Simulation summary

the product complex of the gas-phase ligand exchange Ti(CH3)2Br2 + Al(CH3)3 → Ti(CH3)3Br + Al(CH3)2Br, singlet by ωB97X-D3(BJ) => Ti–Br distance (bond broken in the reaction) 2.68 angstrom, Mayer bond index of the Ti-Br bond that the reaction cleaves 0.50, Al–C distance (bond broken in the reaction) 4.36 angstrom, Mayer bond index of the Al-C bond that the reaction cleaves 0.00, distance between the Ti and C atoms that become bonded in the reaction 2.04 angstrom, Mayer bond index of the Ti-C bond that the reaction creates 1.19